First-principles data

*WBr5 + *B → *WBr4 + *BBr on W(110) | harmonic transition-state theory on optB88-vdW//rev-vdW-DF2 (remark: the same calculation in rev-vdW-DF2 missed its lab check on barriers; close to its periodic image, so may depend on the cell's size; the path's real top is probably higher; only an estimate, as no saddle converged; further bonds break past the saddle) | log10 of the forward rate constant in s⁻¹ (200 °C, per site at unit coverages): 8.5 | log10 of the forward rate constant in s⁻¹ (300 °C, per site at unit coverages): 9.3 | log10 of the forward rate constant in s⁻¹ (400 °C, per site at unit coverages): 9.8 | log10 of the backward rate constant in s⁻¹ (300 °C, per site at unit coverages): 5.1
amorphous In-Ga-Zn-O (In:Ga:Zn = 3:2:1), In atom (with a share of the trapped electrons; neighbours O at 2.21, 2.26, 2.34 and 2.54 Å; nearest metal Ga at 3.19 Å; 1.75 Å from the defect) at an O vacancy (charge 0; the missing O was bonded to 1 In, 1 Ga and 1 Zn; nearest metals In at 1.8 Å, Ga at 2.5 Å, Zn at 2.6 Å, Zn at 2.7 Å and In at 3.3 Å) | HSE06 ΔSCF on r²SCAN geometries (remark: not checked against measurements; a learned potential made the glass; it may ionize in a larger cell) | core-level In 3d binding-energy shift (relative to its element's mean in the defect-free film): -1.05 eV
SiO2/Si(111) interface, Si atom (bonded to 4 Si at 2.31 to 2.35 Å; 4.0 Å from the defect's centre; 4.2 Å into the Si from the interface) at a Si vacancy (charge -1; spin moment 1 μB; 0.9 Å into the Si from the interface) in a stack | PBEsol ΔSCF on HSE06 geometries (remark: atoms' shifts narrowly missed their lab check; one small model of the interface; the carrier is trapped on other atoms nearby; the frozen core made Si's shifts 12% too large in test molecules; not converged with the cell's size) | initial-state part of the Si 2p shift (relative to the same atom without the defect): -0.44 eV
HF adsorbed on Si-terminated PtSi(011) (axes b < a < c) precovered with 5.1 F per nm², 1.58 nm² cell | optB88-vdW//rev-vdW-DF2 (remark: the same calculation in rev-vdW-DF2 missed its lab check on clean surfaces) | adsorption energy (negative if bound): -0.28 eV | change in adsorption energy from the clean surface (positive if weaker): -0.03 eV
amorphous SiO2 capped with amorphous HfO2, interstitial H (charge +1; 0.9 Å into the amorphous SiO2 from the interface; nearest its centre are H at 0.0 Å, O at 1.0 Å and O at 1.7 Å) in a stack | PBEsol on HSE06 geometries (remark: atoms' shifts narrowly missed their lab check; one small model of the interface) | initial-state O 1s binding-energy shift caused by the defect (mean over 2 atoms 2.9 Å from the defect's centre, the higher in value of 2 sorts there): 0.58 eV | initial-state Hf 4f binding-energy shift caused by the defect (one atom 3.0 Å from the defect's centre): 0.48 eV | initial-state Si 2p binding-energy shift caused by the defect (one atom 3.0 Å from the defect's centre): 0.52 eV | initial-state O 1s binding-energy shift caused by the defect (one atom 3.2 Å from the defect's centre): 0.28 eV | initial-state O 1s binding-energy shift caused by the defect (one atom 3.3 Å from the defect's centre): 0.22 eV | initial-state O 1s binding-energy shift caused by the defect (one atom 3.4 Å from the defect's centre): 0.41 eV
hydroxylated monoclinic ZrO2(-111) surface (4.5 bridging OH/nm²), surface Zr atom (bonded to 6 O, and to O of the adsorbate; 1.2 Å below the adsorbate-free surface's top heavy atom) beside intact adsorbed AlMe2(OiPr), coverage 0.75 per nm² | HSE06 ΔSCF on r²SCAN+rVV10 geometries (remark: its lab check passed, but had no case like this; its calibration, in a metal, may not carry over; a bond of the surface opens; less sure for a transition metal in a compound) | core-level Zr 3d5/2 binding energy (from the vacuum level of the adsorbate-free surface, calibrated to one measured line): 186.35 eV
SiH2I2 adsorbed on Si-terminated CoSi2(111) precovered with 2.7 Me-amd per nm², 1.49 nm² cell, Me-amd: N,N'-dimethylacetamidinate | RPBE//rev-vdW-DF2 (remark: the same calculation in rev-vdW-DF2 missed its lab check on clean surfaces; the layer has a lower arrangement that the search missed; the clean surface's cell may differ in width) | change in adsorption energy from the clean surface (positive if weaker): 0.16 eV
amorphous gallium zinc oxide with an atomic Ga:Zn ratio of 1:1, O atom (bonded to 1 Ga and 3 Zn at 1.85 to 2.07 Å), defect-free, quenched sample 8 | HSE06 on r²SCAN geometries (remark: such values missed their lab check; a learned potential made the glass) | quadrupole coupling C_Q of ¹⁷O: 2.66 MHz
bare Co(0001) slab, surface Co atom (bonded to 9 Co, and to N of the adsorbate; 0.2 Å above the adsorbate-free surface's top heavy atom) beside reacted SiMe3(NHSiMe3) (split into C5H16NSi2 (on Co) and CH3 (on Co)), coverage 0.68 per nm² | r²SCAN ΔSCF on r²SCAN+rVV10 geometries (remark: its lab check passed, but had no case like this; other products may be lower; about the mean of a spin-split line) | core-level Co 2p3/2 binding-energy shift (relative to the substrate's own line): -0.12 eV | initial-state part of the Co 2p3/2 shift (relative to the substrate's own line): -0.10 eV | final-state (screening) part of the Co 2p3/2 shift (relative to the substrate's own line): -0.02 eV
zinc-blende indium phosphide (F-43m), antisite phosphorus on the indium sublattice neighboring a carbon-for-phosphorus substitution, charge +1, C3v symmetry, local vibrational mode: the highest of 8 found about its light atoms, mainly a stretch of P-C | r²SCAN (remark: further local modes may be missing) | isotope shift of the harmonic wavenumber (¹³C in place of ¹²C at the defect's C): -20.6 cm-1
zirconium disilicide (Cmcm), free-standing 1.1 nm thick (001) film, 6 atomic layers, 300 K, current along [100] | PBEsol + non-self-consistent spin-orbit coupling on rescaled r²SCAN geometries (remark: not checked against measurements) | ballistic conductance per width (Fermi level shifted by -0.2 eV): 6.05 G₀/nm | ballistic conductance per width (Fermi level shifted by -0.1 eV): 5.77 G₀/nm | ballistic conductance per width (Fermi level shifted by +0.1 eV): 5.14 G₀/nm | ballistic conductance per width (Fermi level shifted by +0.2 eV): 4.24 G₀/nm
substrate-free ultrathin film of anatase-type TiO2 (parent space group I41/amd, (101) orientation, 6 cation layers), 2×1 cell, bare, doped with 1 Al for Ti and 1 interstitial H per 39 Å² cell, dopants in the middle layers | PBEsol on r²SCAN+rVV10 geometries (remark: not checked against measurements) | solution energy (taking up corundum and H2O and giving off rutile TiO2): 0.154 eV per Al | magnitude of the change on doping in the vacuum-level step: 0.02 eV
wurtzite aluminum nitride, titanium-for-aluminum substitution neighboring a hafnium-for-aluminum substitution, charge 0, spin 1, about C1 symmetry, nucleus: Al with 4 N at 1.82 to 1.90 Å, 3.23 Å from the atom with the most spin | HSE06 (remark: the isotropic part lacks core polarization) | isotropic ²⁷Al hyperfine coupling a: 21.1 MHz | axial ²⁷Al hyperfine coupling b (A∥ = a + 2b): 1.28 MHz
gaseous AlCl2(OH), name: dichloro(hydroxo)aluminium | binary-encounter-Bethe (BEB) theory on G0W0 levels//ωB97X-D3(BJ) (remark: not checked against measurements) | total electron-impact ionization cross section at 200 eV: 8.32 Å² | total electron-impact ionization cross section at 500 eV: 4.84 Å² | total electron-impact ionization cross section at 1000 eV: 2.92 Å²
substitutional carbon (C_O) with additional hydrogen near the a-SiO2/a-InGaZnO4 heterointerface, 6.7 Å into the amorphous InGaZnO4 from interface 2 | HISS (remark: one site in one model; one charge is only metastable; the glass itself may hold the carrier; the passivant doesn't stay bonded at the defect; includes a wider rearrangement of the stack; an unsure charge correction; the same calculation in HSE06 missed its lab check) | transition level above valence band of amorphous InGaZnO4 (+5/+4): 3.59 eV
rutile titanium dioxide (P4_2/mnm), fluorine-for-oxygen substitution neighboring a fluorine-for-oxygen substitution, charge 0, spin 1, about C2 symmetry, nucleus: O with 3 Ti at 1.86 to 2.03 Å, 2.03 Å from the atom with the most spin, mean of 2 alike | HSE06 | principal ¹⁷O hyperfine value (smallest in size): 0.37 MHz | principal ¹⁷O hyperfine value (middle in size): 3.74 MHz | principal ¹⁷O hyperfine value (largest in size): 4.37 MHz | core-polarization part of the isotropic ¹⁷O hyperfine coupling: -0.48 MHz
TiCl3F + HCl → TiCl4 + HF protolysis transition state in the gas phase, singlet path | ωB97X-D3(BJ) | Ti-F distance (breaking bond): 1.98 Å | Ti-F Mayer bond order (breaking bond): 0.52 | H-Cl distance (breaking bond): 1.52 Å | H-Cl Mayer bond order (breaking bond): 0.51 | Ti-Cl distance (forming bond): 2.52 Å | Ti-Cl Mayer bond order (forming bond): 0.62
intermediate of the gas-phase protolysis SiH(N(CH3)2)3 + HBr → SiHBr(N(CH3)2)2 + HN(CH3)2, singlet, whose only reacting bonds are the old Si-N and the new H-N | PBE0-D3(BJ)//ωB97X-D3(BJ) (remark: not checked against measurements) | enthalpy at 298 K relative to the separated reactants: -65.6 kJ/mol
uncovered GaN(10-10) substrate, recoil ejection of Ga from the surface, kick 25° from the outward normal at a random open azimuth to the Ga atom, which has 3 Ga-N bonds to the surface and lies 0.26 Å below the highest atom, 0.99 nm² cell at 0 K | r²SCAN | mean length of its Ga-N bonds to the surface (before the kick): 1.87 Å | Bader charge of the kicked Ga (before the kick): 1.49 e | mean Bader charge of the N bonded to it (before the kick): -1.55 e
the reaction CH3OH* → CH3* + OH* on Ru(0001) precovered with 1.9 (Cp) per nm², 1.59 nm² cell | RPBE//rev-vdW-DF2 (remark: not checked against measurements) | reaction energy (each species adsorbed separately): -0.61 eV
Ti5Si3 (P63/mcm), Be on Si's site | r²SCAN | magnetic moment of Be: 0 μB | relaxation volume: -2.5 Å³ | shortest Be-Ti distance: 2.52 Å | shortest Be-Si distance: 3.01 Å
first intermediate in the aqueous cleavage of the Ge-O bond of Ge(OH)3-OGe(OH)3 (a cluster model of GeO2) by water, 2 further explicit waters, in pure water, associative path; at this point: adduct | B3LYP-D4/C-PCM | Ge-O distance (bond to the leaving group): 1.791 Å
CH3CH2I* → CH2CH2I* + H* on Mo(110) precovered with 4.5 N(CH3)2/nm², 1.12 nm² cell | RPBE//rev-vdW-DF2 (remark: the layer rearranges into a higher form than its reference, and a lower one may exist; a lower path, on which other bonds change too, may exist; the clean surface's value is doubtful; a reactant or product has no intact minimum) | energy of the transition state less that on the clean surface, both relative to the gas: 2.19 eV
In0.5Ga0.5As(110) (clean surface), etch step *InF + HF(g) → *InF-F + H (on 1 As) (HF splitting its H-F bond; once the site has reacted with 1 HF), 1.46 nm² cell | r²SCAN+rVV10 (remark: not checked against measurements; a higher saddle may lie on the way; the alloy is an ordered stand-in; the saddle covers only a later part of the step) | activation barrier (from the adsorbed state): 1.06 eV | transition-state energy (relative to the separated reactants): -0.20 eV